Formula, Case, Method, Remark, Result
β-Ga2O3 (010) surface without adsorbates, surface Ga atom (bonded to 4 O; 0.4 Å below the surface's top heavy atom; one of 4 alike), PBEsol ΔSCF on r²SCAN+rVV10 geometries, "its lab check passed, but had no case like this; the surface is metastable, as it has a lower form; its calibration, in a metal, may not carry over", "core-level Ga 2p3/2 binding energy (from the vacuum level, calibrated to one measured line) 1123.13 eV"
amorphous InGaZnO4 surface with OH at an areal density of 6.9 nm⁻², "surface Ga atom (bonded to 4 O, and to N of the adsorbate; 1.0 Å below the adsorbate-free surface's top heavy atom) beside intact adsorbed SiH3(NMe2), coverage 0.86 per nm²", HSE06 ΔSCF on r²SCAN+rVV10 geometries, "its lab check passed, but had no case like this; one small patch, and a learned potential made the glass; the surface is metastable, as it has a lower form; partly dissociated, with a bond stretched by over 18%; its calibration, in a metal, may not carry over", "core-level Ga 2p3/2 binding energy (from the vacuum level of the adsorbate-free surface, calibrated to one measured line) 1122.03 eV"
"GaN(0001), with three Cl for every four top Ga atoms", -, HSE06 ΔSCF on r²SCAN+rVV10 geometries, "its lab check passed, but had no case like this; the slab has an unscreened polarization field; its calibration, in a metal, may not carry over", "core-level Ga 2p3/2 binding energy (interior line, about 6 Å deep, from the vacuum level, calibrated to one measured line) 1123.59 eV"
bare GaAs (110) substrate, "surface Ga atom (bonded to 3 As, and to C of the adsorbate; 0.1 Å below the adsorbate-free surface's top heavy atom) beside reacted GaMe3 (split into C2H6Ga (on As) and CH3 (on Ga)), coverage 0.74 per nm²", PBEsol ΔSCF on r²SCAN+rVV10 geometries, "its lab check passed, but had no case like this; its calibration, in a metal, may not carry over; other products may be lower", "core-level Ga 2p3/2 binding energy (from the vacuum level of the adsorbate-free surface, calibrated to one measured line) 1121.30 eV"